Calculated properties

Within PBEsol on HSE06 geometries, the complex formed by a F atom occupying an O lattice site and a F atom occupying an O lattice site in rutile (titanium(IV) oxide) (charge state +1, total spin 1/2, approximate point group C1) (remark: this charge is never the stable one) is found to have a net spin on all the F atoms of 0.00 electrons, a net spin on all the O atoms of 0.02 electrons and a net spin on all the Ti atoms of 0.98 electrons.
The complex formed by a F atom occupying an O lattice site and a Ti atom occupying a Hf lattice site in monoclinic hafnium(IV) oxide (defect charge -1, spin quantum number 1, O lattice site coordinated to 3 Hf, ⟨d⟩ = 2.08 Å, point symmetry approx. C1) was studied in r2SCAN on HSE06 geometries, where its net spin on all the F atoms equals 0.04 electrons, its net spin on all the Hf atoms equals 0.14 electrons, its net spin on all the O atoms equals 0.25 electrons and its net spin on all the Ti atoms equals 1.57 electrons.